Crystal; Symmetry; System; Functional; Remark; Mean atomic volume [Å³ per atom]
C12H10Cl2ZnN2O4; P-1; -3% uniaxial strain along [100]; r²SCAN+D3(BJ); doubtful: the cell isn't fully relaxed; 10
C6H5IN2; No. 2; at a pressure of 4 GPa; HSE06+D3; -; 11
Y2LaCaTe4; No. 74; Imma site ordering, fraction of unlike pairs = 62%; DFT (r2SCAN); -; 31
NiPtCuAl3; Pmm2; at 5 GPa; PET-OMat-S (machine-learned potential); -; 16
SnSrN2O8; No. 12; -; DFT-PBEsol; -; 12
HfV8Mo2W; P3m1; at 2.5 GPa; DFT-PBEsol; -; 14
SnLi2Te3; No. 44; -; DFT-PBEsol; -; 32
Nb3VSe10; Pm; -; PET-MAD-S 1.6+D3(BJ) (machine-learned potential); -; 27
SnAgSb; No. 156; (0001) biaxial strain, ε = +0.5%; DFT (r2SCAN); -; 26
BiCuCa; No. 216; -; PET-OMat-S (machine-learned potential); -; 25
InNaSc2Se4; No. 10; -; PET-MAD-S 1.6 (machine-learned potential); -; 24
SnCuHf; No. 194; -; r²SCAN-L; -; 18
Sn2Pb5Se2Te5; No. 160; at a pressure of 2 GPa; SevenNet-l3i5 (machine-learned potential); -; 32
V2Mo3ZrN6; No. 156; -; DFT (r2SCAN); -; 10
VAg3Sc3Te8; No. 166; -; hybrid DFT (HSE06); -; 28
NaLiNb2S4; P-3m1; -; TM; -; 16